Calculated properties

At the RPBE//rev-vdW-DF2 level, the reaction cyclo[C(CHCH)CCCHCHCH]* → cyclo[C(CHC)CCCHCHCH]* + H* on Mo(321) (remark: not checked against measurements) shows a surface reaction energy ΔE, each adsorbate in its own cell of -0.54 eV. According to optB88-vdW//r²SCAN+rVV10, the reaction Hf(NEtMe)4 → Hf(NEtMe)3* + NEtMe* (Hf(NEtMe)4 = tetrakis(ethylmethylamido)hafnium) on bare copper(100) (in-plane cell area 1.01 nm²) (remark: not checked against measurements) has a reaction energy to the adsorbed products relative to the separated reactants (annealed surface) of -2.08 eV. At the optB88-vdW//r²SCAN+rVV10 level, the reaction O-H* + MoO2Cl2 → O-MoO2Cl* + HCl at a full inhibitor layer of butylphosphonic acid (bound by BuPO3H2 + OH* → PC4H10O3* + H2O; 3.4 per nm²), less one molecule per cell, on amorphous TiO2 with 4.1 OH per nm² (1.46 nm² cell) (remark: not checked against measurements; one patch of a glass that a learned potential made; the reference layer relaxed to a lower form; the separated products may be too high) shows a reaction energy including product desorption, relative to the separated reactants of 1.00 eV. According to RPBE//rev-vdW-DF2, Al(N(CH3)2)3* + RuCl4* → Al(N(CH3)2)3Cl* + RuCl3* on the Al-terminated RuAl(100) surface (remark: this method puts whole depositions too far uphill; a bond is so stretched that an adsorbate may be little more than its pieces) has a surface reaction energy ΔE, each adsorbate in its own cell of -0.26 eV. At the rev-vdW-DF2//r²SCAN+rVV10 level, the reaction Br* + H* → HBr(g) (recombinative desorption) at two top atoms that surface each other across a trough (Si-Br and Si-H) on otherwise H-passivated Si(110) surface (in-plane supercell area 1.25 nm²) (remark: not checked against measurements) shows a reaction energy ΔEr to the isolated products of 3.11 eV, a reaction energy to the adsorbed products, before desorption of 2.76 eV and an energy cost of desorbing the gaseous product from the surface of 0.35 eV. According to rev-vdW-DF2//r²SCAN+rVV10, the reaction H* + H* → H2(g) (recombinative desorption) at neighbouring atoms of two dimers in one row (Si-H and Si-H) on otherwise clean Si(001) 2×1 surface with one substitutional P atom dimerised with the first atom (in-plane supercell area 2.36 nm²) (remark: not checked against measurements; a bare dimer is flat rather than buckled in some state) has a reaction energy ΔEr to the isolated products of 1.85 eV, a reaction energy to the adsorbed products, before desorption of 1.81 eV and an energy cost of desorbing the gaseous product from the surface of 0.05 eV. According to optB88-vdW//rev-vdW-DF2, C2H5* → C2H4* + H* on Al/Ni-terminated NiAl(110) with 4.3 preadsorbed CN per nm² (slab cell with a surface area of 0.94 nm²) (remark: not checked against measurements; the search may have missed a lower arrangement of the layer) has a surface reaction energy ΔE, each adsorbate in its own cell of 0.18 eV. At the r²SCAN+rVV10//rev-vdW-DF2 level, the reaction cyclo[CH(O)CH2CHCHCHCH]* → cyclo[CCHCH2CH(O)CHCH]* + H* on Ru(10-15) (remark: not checked against measurements) shows a surface reaction energy ΔE, each adsorbate in its own cell of 0.03 eV. According to HSE06-D3(BJ)//r²SCAN+rVV10, the reaction HfCl4 → HfCl3* + Cl* at a full inhibitor layer of trimethoxy(phenyl)silane (bound by SiPh(OMe)3 + H* → SiC8H11O2* + CH4O; 2.5 per nm²) on a-HfO2 (6.7 OH/nm²) (in-plane cell area 1.19 nm²) (remark: not checked against measurements; one patch of a glass that a learned potential made) has a reaction energy with the products still adsorbed, referenced to the separated reactants of 0.47 eV. At the r²SCAN+rVV10 level, the reaction O-H* + O-Hf(C5H5)(NMe2)2* → (O)2Hf(C5H5)(NMe2)* + HNMe2 (later ligand exchange; following O-H* + HfCp(NMe2)3 → O-Hf(C5H5)(NMe2)2* + HNMe2; the grafted Hf is bonded to two O of the surface) on hydroxylated monoclinic ZrO2(-111) with 4.5 bridging OH/nm² (in-plane supercell area 1.33 nm²) (remark: not checked against measurements) shows a reaction energy ΔEr to the isolated products of 0.45 eV, an energy of reaction to the separated products, best of the sites examined of 0.18 eV, a reaction energy to the adsorbed products, before desorption of -0.06 eV and an energy cost of desorbing the gaseous product from the surface of 0.51 eV. According to r²SCAN+rVV10//rev-vdW-DF2, transfer of one H atom from adsorbed cyclo[C(CH2CH3)(SiH2)CHCHCHCH] to the surface, giving cyclo[C(CH2CH3)(SiH)CHCHCHCH]*, on the silicon-terminated (111) facet of NiSi2 (remark: not checked against measurements) has a surface reaction energy ΔE, each adsorbate in its own cell of -0.37 eV. At the optB88-vdW//rev-vdW-DF2 level, the reaction Al(CH3CH(CH2)CH3)2* → Al(CH3CH(CH2)CH3)* + CH3CH(CH2)CH3* on Al/Rh-terminated RhAl(110) (remark: this method puts whole depositions too far uphill) shows a surface reaction energy ΔE, each adsorbate in its own cell of 0.12 eV.